DFT results

PBEsol predicts that Sr2PbSn3Se9 in C2 has a formation energy referenced to the Amm2 phases of PbSnSe3 and SrSnSe3 of 1.032 meV/atom. HSE06 gives the (101) surface of Rh2KP2 in I4/mmm (7.4 Å slab) (remark: doubtful: it includes the strain energy of another functional's geometry) a surface formation energy of 1.03 J m⁻².